First-principles data

* V_O–2H complex near the interface of a-HfO2 on a-InGa3Zn2O8, 1.0 Å into the amorphous HfO2 from interface 1: DFT (r2SCAN) (remark: one site in one model; shallow levels aren't counted; the passivant doesn't stay bonded at the defect; includes a wider rearrangement of the stack) stable charge across the gap of amorphous InGa3Zn2O8 4 e